crystal & case & functional & remark & ΔE_mix vs. isostructural 2D As2Sb2SeTe5 and 2D As2Sb2SeS5 [meV/atom] \\
\hline
As2Sb2SeTe4S & sheet & PBEsol+D3(BJ) & doubtful: it includes the strain energy of another functional's geometry & 18.91 \\